Calculated properties

Within r²SCAN, Pt2PdTi (space group #123) is found to have an absolute value of eQV_zz/h at the palladium nucleus of 97.6 MHz and a highest-frequency Pd NQR line of 29.3 MHz.
ZrMg2Sc (space group #99) was studied in r²SCAN, where its imaginary part of the interband dielectric function at 3 eV equals 12 and its imaginary part of the interband dielectric function at 5 eV equals 3.2.
Within r²SCAN, PdMn2S4 (space group #12) is found to have a formation energy per atom of -0.72 eV per atom.
Sr2Rh4BiSb3 (space group P-4m2) was studied in r²SCAN, where its avg. Bader vol. (Sr) equals 18.9 Å^3, its avg. Bader vol. (Rh) equals 22.5 Å^3, its avg. Bader vol. (Bi) equals 24.6 Å^3 and its avg. Bader vol. (Sb) equals 24.6 Å^3.
ZnAgIrMg (space group #216) was studied in r²SCAN, where its mass per unit volume equals 10.7 g/cc.
MgFe3P4O14 (space group #14) was studied in r2SCAN+U, where its opposite-spin valence band edge below the VBM equals 0.80 eV and its spin splitting between the conduction band edges equals 0.47 eV.
Within r2SCAN+rVV10, Sn2In3GeTe6 (space group #12) is found to have a ħω_p of 4.41 eV, a Fermi-surface rms average of vF of 7.33 ×10⁵ m/s, a bulk resistivity × electron mean free path of 19.7 ×10⁻¹⁶ Ω m², a ħω_p,min of 4.27 eV, an ωp,max of 4.62 eV and a best-axis ρλ of 18.0 ×10⁻¹⁶ Ω m².
PuCoSrO6 (space group #163) was studied in r2SCAN+U, where its O 2p orbital occupancy per atom equals 4.6 and its occupied O 2p band center relative to the valence band maximum equals -2.78 eV.
Within r²SCAN, In3IrY8 (space group #186) is found to have a density of states at the Fermi level of 0.090 per eV per atom.
Within r2SCAN + spin-orbit coupling, Rh2NiCo (space group #119) is found to have a cobalt orbital moment m_orb for S ∥ c of 0.082 μ_B, a nickel orbital moment m_orb for S ∥ c of 0.048 μ_B, a cobalt orbital moment m_orb for S ∥ a of 0.088 μ_B and a nickel orbital moment m_orb for S ∥ a of 0.056 μ_B.
Within r²SCAN, Ga3PtSr2 (space group #69) is found to have a Bader partial charge averaged over Sr sites of 1.40 e, a Bader partial charge averaged over Pt sites of -1.47 e and a Bader partial charge averaged over Ga sites of -0.44 e.
VPd5Zn4 (space group P4/mmm) was studied in r²SCAN, where its ħω_p equals 3.74 eV, its Fermi-surface rms average of vF equals 4.95 ×10⁵ m/s, its bulk resistivity × electron mean free path equals 18.7 ×10⁻¹⁶ Ω m², its ħω_p,min equals 3.36 eV, its ωp,max equals 3.92 eV and its best-axis ρλ equals 16.9 ×10⁻¹⁶ Ω m².
Within r²SCAN, Ag2(HF)2(HF2)F2 (space group C2/c) is found to have a magnetization M of 0.09 Bohr magnetons per atom.
USi2 (space group I41/amd) was studied in r²SCAN, where its size of the spin moment per uranium atom with spin-orbit interaction included equals 1.91 μ_B.
Within r²SCAN, Sr6CaY2Cu6Ga3O21 (space group Cc) is found to have a mean atomic volume of 12.8 Å^3/atom.
Y6NiIr (space group Pmc21) was studied in r²SCAN, where its electric field gradient (EFG) Vzz at nickel nuclei equals 6.00 ×10²¹ V/m², its asymmetry parameter η of the Ni EFG tensor equals 0.49, its absolute value of eQV_zz/h at the nickel nucleus equals 23.5 MHz and its highest-frequency Ni NQR line equals 12.2 MHz.
Within r²SCAN, PtSr2Ba (space group #9) is found to have a total DOS at the Fermi energy calculated with SOC of 0.71 per eV per atom.
Within r2SCAN shifted to the HSE06 gap, TiEuO3Br (space group #12) is found to have a refractive index in the long-wavelength limit of 2.12, an ε∞ of 4.50, a refractive index at a wavelength of 589 nm of 2.26, a long-wavelength birefringence of 0.110, a Δn at 589 nm of 0.153 and an optical absorption edge at 1 μm⁻¹ (direct transitions only) of 2.62 eV.
CuNiSb (space group #216) was studied in r²SCAN, where its shear elastic modulus equals 31.8 GPa, its Young modulus equals 88.1 GPa, its Poisson's ratio ν equals 0.38, its mass per unit volume equals 8.40 g/cc, its bulk modulus equals 126 GPa and its universal anisotropy equals 0.23.
CrPt8Cu2 (space group C2/m) was studied in r²SCAN, where its bulk resistivity times mean free path along the axis where the product is largest equals 20.6 ×10⁻¹⁶ Ω m².
Within r²SCAN, GaRh4Y2Ge3 (space group #115) is found to have a Ga 4p orbital occupancy per atom of 2.1, a centroid of the occupied Ga 4p PDOS (EF = 0) of -3.51 eV, a Ge 4s orbital occupancy per atom of 1.3, a centroid of the occupied Ge 4s PDOS (EF = 0) of -9.48 eV, a Ge 4p orbital occupancy per atom of 2.8 and a centroid of the occupied Ge 4p PDOS (EF = 0) of -3.71 eV.
Within r²SCAN, Ag6PdMg5 (space group #71) is found to have a theoretical band gap of 0.00 eV.
Within r²SCAN, Ir5Ga3 (space group Cmmm) is found to have a reflectivity for light of wavelength 450 nm of 53 %, a reflectivity for light of wavelength 550 nm of 54 %, a reflectivity for light of wavelength 633 nm of 55 % and a reflectivity for light of wavelength 650 nm of 56 %.
K3Ca2NpSe6 (space group C2/m) was studied in HSE06, where its theoretical band gap equals 1.38 eV.